3R-MoS2 (R3m), C on S's site, on the 3a site with 3 Mo neighbours at a mean 2.40 Å, with the pure elements as reservoirs
functional: rev-vdW-DF2 with HSE06 band edges
remark: not checked against measurements
defect formation energy E^f for a mid-gap Fermi level: 3.77 eV
lowest-formation-energy charge state at midgap: 0.00 e